- H-terminated Si(001)-(2×1), reaction GeH4(g) + H* → GeH3* + H2(g) (exchange with a surface group; the molecule's Ge atom gives one of its own H atoms to the leaving group, and takes the surface's) at a surface Si atom, 2.36 nm² supercell: transition-state theory on HSE06-D3(BJ)//r2SCAN+rVV10 (remark: not checked against measurements) log10 of the reaction rate per free site in s⁻¹ from the gas at 1 Torr and 400 °C -9.1, log10 of the reaction rate per free site in s⁻¹ from the gas at 1 Torr and 600 °C -5.8, log10 of the reaction rate per free site in s⁻¹ from the gas at 1 Torr and 800 °C -3.7, log10 of the reaction rate per free site in s⁻¹ from the gas at 1 Torr and 1000 °C -2.2, log10[k(400 °C)/s⁻¹], starting from the adsorbed state -2.0, log10[k(600 °C)/s⁻¹], starting from the adsorbed state 1.6
- OH-terminated α-cristobalite SiO₂(101), 4.9 single SiOH/nm², reaction OH* + aniline → NHPh* + H2O (surface group's replacement), 1.63 nm² supercell: transition-state theory on HSE06-D3(BJ)//r2SCAN+rVV10 (remark: not checked against measurements) log10 of the reaction rate per free site in s⁻¹ from the gas at 1 Torr and 100 °C -13.5, log10 of the reaction rate per free site in s⁻¹ from the gas at 1 Torr and 200 °C -10.8, log10 of the reaction rate per free site in s⁻¹ from the gas at 1 Torr and 300 °C -8.9, log10 of the reaction rate per free site in s⁻¹ from the gas at 1 Torr and 400 °C -7.6, log10[k(100 °C)/s⁻¹], starting from the adsorbed state -11.6, log10[k(200 °C)/s⁻¹], starting from the adsorbed state -6.6